Sr3Ta6Si4O26 [P-62m], (0001) surface by r2SCAN -> ionization energy 5.5 eV
cubic bismuth tin oxide by DD-r2SCANH with spin-orbit coupling -> calculated bandgap energy 3.9 eV; vs experimental value: Bi2Sn2O7 (phase not stated): optical gap 2.75 eV (Tauc plot, hydrothermal powder, UV-vis diffuse reflectance)
Ba8Bi15PO48 [P312], gap: HSE06, wavelength: 589, thickness: 500 by r2SCAN with spin-orbit coupling, by independent particles and with the shift to HSE06's gap -> spread in the absorption edge across light polarizations with SOC 0.16 eV, optical absorption coefficient at 589 nm including spin-orbit coupling 0 per μm, maximum theoretical photovoltaic efficiency of a 500 nm thick absorber layer including spin-orbit coupling 3.5 %, ε∞ (IPA+SOC) 4.00
nickel monotelluride [R-3m] by optB86b-vdW -> magnetization M 0.0 μB per atom
Li2CaAu3 [P6_3/mmc] by r2SCAN -> formation energy from the elements -0.6 eV/atom
CaCu5-type LaCu5(10-10) surface [P6/mmm] by the study of adsorption in HSE06+D4 (starting from r2SCAN's structures) -> H adsorption energy (HSE06+D4) -0.89 eV
Hf5Sn2 [R-3m] by r2SCAN -> atomic volume 22 Å3/atom
Cs8Cu16PtV7Se32 [P1] by r2SCAN+rVV10 -> incompressibility 23 GPa
Ti4NiC2 [Cmcm] by r2SCAN -> atomic volume 12 Å3/atom
InGaS3 [Cmc2_1] by G0W0@r2SCAN (with r2SCAN's spin-orbit coupling added) -> calculated lowest direct energy gap at the G0W0 level including spin–orbit interaction 3.16 eV, calculated offset of the smallest direct gap above the band gap in G0W0 with SOC 0.15 eV
Cu2HgSiTe2S2 [C2] by HSE06 with spin-orbit coupling -> calculated bandgap energy 0.9 eV
Hg3ZnS4 [P-43m], Cl on S's site by the study of a defect (r2SCAN+rVV10, against HSE06's band edges) -> mid-gap defect formation energy in the most favourable chemical-potential limit -0.22 eV
baddeleyite-type niobium(V) oxynitride by r2SCAN -> mh* along the heaviest direction 5.51 m0, VB1–VB2 splitting at the VBM 0.30 eV, minimum VB1–VB2 splitting over states near the VBM 0.00 eV, depth of the highest opposite-spin valence state below the valence band maximum 0.00 eV
Li2Si3O7 [Pbcm] by HSE06 -> calculated bandgap energy 7.2 eV
cubic perovskite BaPaO3 by r2SCAN -> largest site-resolved magnetic moment 0.73 μ_B, net magnetization 0.00 T, E(lowest non-FM order) − E(FM) -4 meV per magnetic atom
Al2SnTe(100) surface [I-42d] by r2SCAN -> surface energy σ 0.6 J/m²